Calculated properties

Al,Ce-codoped t-HfO2 (P42/nmc) with 6.25% Al and 3.12% Ce on the cation sublattice and 1.56% of O sites vacant for charge compensation, stress-free, one quasi-random Hf29Al2CeO63 cell by hybrid DFT (HSE06) (remark: the same calculation in r2SCAN+rVV10 missed its lab check; the tetragonal cell is distorted, and is tetragonal only on average) → mean static dielectric constant at fixed strain 30.1, smallest principal component of the clamped static dielectric tensor 19.9, second-largest principal static permittivity at constant strain 32.6, ε_max^S (static, largest principal value) 37.8
C2H4(ads) on Ru(0001) by rev-vdW-DF2 (remark: this method missed its lab check on binding energies) → ΔG_ads (harmonic approximation, 200 °C, 10 Pa) -0.26 eV, ΔG_ads (harmonic approximation, 300 °C, 10 Pa) 0.00 eV, ΔG_ads (harmonic approximation, 400 °C, 10 Pa) 0.25 eV
the aqueous oxidation of the Si-Ge bond of Si(GeH3)(OH)2-GeH3 (a cluster model of SiGe) by peracetic acid, 3 further explicit waters, etchant at 1 mol/L, multistep oxidation by r2SCAN-D4/SMD//B3LYP-D4 (remark: this method missed its lab check) → reactant-complex free energy at 25 °C, referenced to the free reactants 11.3 kJ/mol, Gibbs activation energy ΔG‡ of TS1 measured from the separate reactants (2 H transfers with formation of the Si-O bond, 25 °C) 55.9 kJ/mol, Gibbs free energy change for forming the intermediate adduct from the separated reactants at 25 °C 51.0 kJ/mol, G_rel of TS2 (Ge–O formation, Si–Ge and O–O scission, 25 °C, zero at isolated reactants) 36.1 kJ/mol, relative free energy of the product complex (PC) at 25 °C, with the sum of the isolated reactants set to zero -447.3 kJ/mol
ZrO2 (Pca21), interstitial F by DD-RSH-CAM (remark: a lower state may be missing; the guest may have taken a host atom's site; this method missed its lab check) → (+1/-1) level relative to the valence band maximum 2.58 eV, (+1/-1) level's depth below the conduction band minimum 3.89 eV
cubic BAs (F-43m), Y on B's site, neutral, Y relaxed off the site, like an interstitial beside a vacancy by HSE06 (partly with r2SCAN force constants) + T-matrix (remark: not checked against measurements; from a small supercell, whose images affect the defect strongly) → resonance frequency for phonon scattering 2.6 THz
gaseous WF4Cl2, name: dichlorotetrafluorotungsten by r2SCAN-D4//ωB97X-D3(BJ) (remark: not checked against measurements) → IE_v 11.99 eV, adiabatic ionization energy 11.04 eV, EA_vert 2.99 eV, adiabatic electron affinity (AEA) 3.25 eV, vertical detachment energy of the anion 3.56 eV
transition state of the gas-phase protolysis Ir(EtCp)(chd) + N2H4 → Ir(NH2NH)(chd) + EtCpH, singlet path; EtCpH: 1-ethylcyclopentadiene, chd: 1,3-cyclohexadiene by ωB97X-D3(BJ) → absolute frequency of the imaginary mode 1213 cm-1, Hirshfeld fragment charge (first reactant) -0.01 e
4H-SiC, Ga substitutional on Si (Ga_Si), 4H polytype, charge 0, spin 1/2, on the hexagonal site of Si, about C1 symmetry, nucleus: Si with 4 C at 1.85 to 1.89 Å, 1.85 Å from the atom with the most spin by hybrid DFT (HSE06) → net spin within the atom's Voronoi cell 0.000 electrons, spin-up minus spin-down s occupation in the atom's PAW sphere -0.002 electrons, PAW-sphere p spin population of the atom -0.003 electrons, atomic d spin population ρ_d (PAW sphere) 0.005 electrons
3-cation-layer brookite TiO2(001) slab in vacuum, indexed on a 9.2 × 5.4 × 5.1 Å cell, bare by LDA on r2SCAN+rVV10 geometries (remark: not checked against measurements; it may have no barrier to the lower form; only metastable) → γ_surf (mean of both faces) 1.43 J m⁻², absolute value of the vacuum-level discontinuity across the film 0.00 eV
neutral Ar atom interacting with a neutral Ru atom in vacuum, lowest electronic state found, relative to the separate atoms by scalar-relativistic PBE0 (remark: not checked against measurements) → energy relative to the separated atoms at R = 2 Å 2.053 eV, energy relative to the separated atoms at R = 2.2 Å 1.216 eV, energy relative to the separated atoms at R = 2.4 Å 0.615 eV, energy relative to the separated atoms at R = 2.6 Å 0.327 eV, energy relative to the separated atoms at R = 2.8 Å 0.179 eV, energy relative to the separated atoms at R = 3 Å 0.099 eV
Pca2_1 Hf0.5Zr0.5O2:(Y,Sc) with 6.25% Y and 6.25% Sc on the cation sublattice and 3.12% charge-compensating V_O on the O sublattice, stress-free, one quasi-random Hf14Zr14Y2Sc2O62 cell, single domain, axis 1 the long one and 3 along the polarization as counted from fluorite by DFT (r2SCAN) (remark: not checked against measurements; the polar phase is strongly distorted) → stiffness coefficient C11 229 GPa, stiffness coefficient C22 407 GPa, stiffness coefficient C33 387 GPa, stiffness coefficient C23 134 GPa, stiffness coefficient C13 55 GPa, stiffness coefficient C12 125 GPa
gas-phase reaction Ru(EtCp)Et(CO)2 → Ru(EtCp)H(CO)2 + C2H4 by transition-state theory on ωB97M(2)//PBE0-D3(BJ) (remark: not checked against measurements) → decadic logarithm of k∞ in s⁻¹ at a temperature of 200 °C -9.0, decadic logarithm of k∞ in s⁻¹ at a temperature of 300 °C -5.0, decadic logarithm of k∞ in s⁻¹ at a temperature of 400 °C -2.2